scandium aluminum nitride (ScAl₇N₈) (Cm), Pd atom occupying an Al lattice site, ordered alloy, Wyckoff position 2a, coordinated by 4 N at an average distance of 1.91 Å / DD-RSH-CAM / emission linewidth at 300 K for electron capture by the 0 charge state: 0.54 eV
Zn₄SeS₃ (P4̄3m), Hf atom occupying a Zn lattice site, ordered alloy / DFT-HSE06 / PL FWHM (300 K, hole capture, initial charge +1): 0.35 eV
fluorite CaF₂, Pt interstitial defect / DD-RSH-CAM (remark: a lower state may be missing; this method missed its lab check on levels) / emission linewidth at 300 K for electron capture by the +2 charge state: 0.97 eV
BN (F-43m), interstitial Mn / DFT-HSE06 (remark: a lower state may be missing; a charge may not be stable; this method missed its lab check on levels) / PL FWHM (300 K, hole capture, initial charge 0): 0.67 eV
ferroelectric LiNbO₃, Ir atom occupying a Li lattice site / DFT-HSE06 / emission linewidth at 300 K for electron capture by the +3 charge state: 0.65 eV
ferroelectric LiTaO3 (R3c), Sc on Li's site / DD-RSH-CAM / PL FWHM (300 K, hole capture, initial charge +1): 0.69 eV
magnesium zinc selenide (MgZnSe₂) (P4̄m2), Zr atom occupying a Zn lattice site, ordered alloy / DFT-HSE06 / PL FWHM (300 K, hole capture, initial charge +1): 0.35 eV
Ge₄Se₃S (P1̄), Sc atom occupying a Ge lattice site, ordered alloy, 2i site coordinated by 1 S and 2 Se, mean distance 2.53 Å / DFT-HSE06 (remark: this method missed its lab check on levels) / PL FWHM (300 K, hole capture, initial charge 0): 0.23 eV
Ga7AlAs8 (F-43m), Pt on Ga's site, an ordered alloy, on the 4a site with 4 As neighbours at a mean 2.46 Å / DD-RSH-CAM / emission linewidth at 300 K for electron capture by the 0 charge state: 0.18 eV
zircon (ZrSiO₄), Zn atom occupying a Si lattice site / DFT-HSE06 / emission linewidth at 300 K for electron capture by the -1 charge state: 0.72 eV
tantalum nitride (Ta₃N₅) (Cmcm), K atom occupying a Ta lattice site, 8f Wyckoff site, 6 N neighbours, mean distance 2.09 Å / DD-RSH-CAM (remark: a charge may not be stable) / emission linewidth at 300 K for electron capture by the +3 charge state: 0.56 eV
rhombohedral BaTiO₃ (R3m), Rh atom occupying a Ti lattice site / DD-RSH-CAM (remark: a charge may not be stable) / emission linewidth at 300 K for electron capture by the 0 charge state: 0.71 eV
indium aluminum phosphide (InAl₃P₄) (P4̄3m), W interstitial defect, ordered alloy / DFT-HSE06 (remark: a lower state may be missing; this method missed its lab check on levels) / PL FWHM (300 K, hole capture, initial charge 0): 0.24 eV
GaAl3P4 (P-43m), Au on Ga's site, an ordered alloy / DFT-HSE06 / PL FWHM (300 K, hole capture, initial charge -2): 0.26 eV
zinc indium gallium oxide (ZnInGaO₄) (R3m), K atom occupying an In lattice site / DD-RSH-CAM / emission linewidth at 300 K for electron capture by the 0 charge state: 0.66 eV
alpha-TeO₂ (P4₁2₁2), vanadium atom occupying a Te lattice site / DFT-HSE06 (remark: this method missed its lab check on levels) / PL FWHM (300 K, hole capture, initial charge -1): 0.78 eV